Within r2SCAN meta-GGA, the (102) surface of RhPd2Be3 (P4/mmm) is found to have a WF of 4.54 eV. Within r2SCAN meta-GGA, GaPd<sub>2</sub>Te (P2<sub>1</sub>/c) is found to have a hyperbolic bandwidth of 0.00 eV, a chroma C* of 4.5, a CIE 1976 lightness (L*) of 77, an a* of -2, a CIE b* of 4 and a minimum ħω_p over polarizations of 2.61 eV. TlGdMo2O8 (Pbcn) was studied in r2SCAN+U, where its theoretical density equals 5.82 g cm⁻³ and its energy above the convex hull of competing phases equals -25 meV/atom. Na<sub>3</sub>O<sub>6</sub>SbZn<sub>2</sub> (C2/m) (temperature: 300, mass of: Na, mass: 6.9) was studied in Boltzmann equation in r2SCAN, with Na's mass set to 6.9, where its directionally averaged κ<sub>L</sub> at 300 K from the r2SCAN phonon BTE with one element's mass altered equals 5.53 W/m·K, its maximum directional κ<sub>L</sub> at 300 K from the r2SCAN phonon Boltzmann transport equation with one element's mass modified equals 6.23 W/m·K, its smallest principal component of the lattice thermal conductivity tensor at 300 K from the Boltzmann transport equation with r²SCAN and a modified mass for one element equals 4.42 W/m·K, its ratio of maximum to minimum directional lattice thermal conductivity at 300 K from the Boltzmann transport equation with r2SCAN and an altered atomic mass for one element equals 1.41, its mean phonon thermal conductivity of the isotopically pure crystal at 300 K from the Boltzmann transport equation in r2SCAN, with the mass of one element altered equals 5.58 W/m·K and its r²SCAN BTE mode-averaged phonon linewidth normalized by frequency at 300 K with mass substitution on one element equals 3.17 %. Ca<sub>6</sub>InZn<sub>2</sub> (P-62m) was studied in r2SCAN+rVV10, where its volume per atom equals 30.8 Å3/atom. Within r2SCAN+rVV10, ordered Sn<sub>0.5</sub>Ge<sub>0.5</sub>Se (Pmc2<sub>1</sub>) is found to have a theoretical density of 5.73 g cm⁻³, an energy above the convex hull of competing phases of 21 meV/atom and an E<sub>coh</sub> per atom of 3.57 eV/atom. Within r2SCAN+DMFT at 600 K with J = 1.05 eV and a fixed double counting, GeHf<sub>2</sub>Mn<sub>3</sub> (P6<sub>3</sub>/mmc) (j: 1.05, double counting: fixed, bands: r2scan, kelvin: 600) is found to have a resistivity change with the assumed scattering rate scaled by 0.1 of 1 %, a thermoelectric power factor S²σ of the paramagnetic phase at 600 K from DMFT of 0.0 μW/(cm K²) and a paramagnetic-state electron thermal conductivity at 600 K from dynamical mean-field theory of 8.1 W/m·K. Within HSE06 hybrid DFT, SrV4O9 (P4/n) is found to have a Λ<sub>50</sub> at 300 K (phonon BTE, HSE06) of 49.2 nm and a Γ<sub>4ph</sub>/Γ<sub>total</sub> of heat-carrying modes (300 K, BTE, HSE06) of 6.2 %. Within Boltzmann equation in the hybrid HSE06, double perovskite Ba<sub>2</sub>MoNiO<sub>6</sub> is found to have a HSE06 average phonon linewidth-to-frequency ratio at 300 K of 1.6 %. Within r2SCAN meta-GGA, GaNO<sub>2</sub>Zn<sub>2</sub> (P6<sub>3</sub>mc) is found to have a theoretical density of 5.86 g cm⁻³, an energy above the convex hull of competing phases of 4 meV/atom and an E<sub>coh</sub> per atom of 4.02 eV/atom. Ag<sub>2</sub>AsKO<sub>4</sub> (I-42m) was studied in r2SCAN+rVV10, where its magnetic moment per atom equals 0.00 μB per atom. Within HSE06 hybrid DFT, CrSbO4 (I41md) is found to have a calculated minimum vertical gap between the valence and conduction bands of 3.33 eV. Ti3SnO8 (P2/m) was studied in r2SCANh, where its calculated minimum vertical gap between the valence and conduction bands equals 3.17 eV, its calculated E<sub>g</sub>^SOC equals 3.17 eV, its theoretical density equals 5.04 g cm⁻³ and its energy above the convex hull of competing phases equals 27 meV/atom. Cd<sub>2</sub>O<sub>8</sub>Sn<sub>3</sub> (C2/m) was studied in HSE06 hybrid DFT, where its calculated E<sub>gap</sub> equals 2.91 eV. the MoTc<sub>2</sub>Ti(110) surface (Fm-3m) was studied in r2SCAN meta-GGA, where its WF equals 4.61 eV. BiCdO3 (R3) was studied in derived from AMSET without the carriers' screening of phonons (r2SCAN's bands fitted to HSE06's, with spin-orbit coupling), and from the phonons' Boltzmann equation (r2SCAN), where its ZT_max (n-type, T = 900 K, κ<sub>ph</sub> scaled from 300 K) equals 0.273.